Computed values

formula & space group & method & result \\
\hline
Ca$_2$RhN$_2$ & No. 139 & GGA-PBEsol & single-crystal elastic constant C33 244.5 GPa; single-crystal elastic constant C44 46.80 GPa; ħω_p (directional average) 3.166 eV; unscreened plasma energy in the basal plane 2.839 eV; free-carrier plasma energy in the c direction 3.735 eV; ρ$_{0λ}$ averaged over transport directions 15.16 10⁻¹⁶ Ω m² \\
SnGe$_3$Pb$_6$ & No. 119 & GGA-PBEsol & single-crystal elastic constant C33 47.96 GPa; single-crystal elastic constant C44 19.64 GPa; ν$_{VRH}$ 0.328; longitudinal wave velocity of the polycrystalline aggregate 2.733 km s⁻¹; polycrystalline transverse sound velocity 1.383 km s⁻¹; Debye characteristic temperature from elastic data 141.3 K \\
Hf$_4$InAl & No. 187 & HSE12 & single-crystal elastic constant C33 232.4 GPa; single-crystal elastic constant C44 66.67 GPa; ν$_{VRH}$ 0.274; longitudinal wave velocity of the polycrystalline aggregate 4.196 km s⁻¹; polycrystalline transverse sound velocity 2.340 km s⁻¹; Debye characteristic temperature from elastic data 281.7 K \\
YIr$_2$Al$_3$ & No. 191 & GGA-PBEsol & single-crystal elastic constant C33 352.4 GPa; single-crystal elastic constant C44 75.24 GPa; ħω_p (directional average) 5.062 eV; free-carrier plasma energy in the c direction 6.966 eV; ρ$_{0λ}$ averaged over transport directions 11.46 10⁻¹⁶ Ω m²; in-plane ρ$_0$ × λ (⊥ c) 15.90 10⁻¹⁶ Ω m² \\
TiZr$_3$S$_5$Se$_3$ & No. 156 & r2SCAN+rVV10 & single-crystal elastic constant C33 35.41 GPa; single-crystal elastic constant C44 6.89 GPa; ν$_{VRH}$ 0.252 \\
NaAgMgSiTe4 & I-4 & GGA-PBEsol & single-crystal elastic constant C33 29.36 GPa; single-crystal elastic constant C44 9.68 GPa; ν$_{VRH}$ 0.391; longitudinal wave velocity of the polycrystalline aggregate 3.046 km s⁻¹; polycrystalline transverse sound velocity 1.288 km s⁻¹; Debye characteristic temperature from elastic data 136.5 K \\
Sc$_2$Cu$_3$In$_2$ & No. 166 & GGA-PBEsol & single-crystal elastic constant C33 112.7 GPa; single-crystal elastic constant C44 20.34 GPa; ν$_{VRH}$ 0.367; longitudinal wave velocity of the polycrystalline aggregate 4.174 km s⁻¹; polycrystalline transverse sound velocity 1.914 km s⁻¹; Debye characteristic temperature from elastic data 245.6 K \\
Ag2CuSnS4 & I-4 & GGA-PBEsol & single-crystal elastic constant C33 82.67 GPa; single-crystal elastic constant C44 24.09 GPa; ν$_{VRH}$ 0.391; longitudinal wave velocity of the polycrystalline aggregate 4.301 km s⁻¹; polycrystalline transverse sound velocity 1.820 km s⁻¹; Debye characteristic temperature from elastic data 220.5 K \\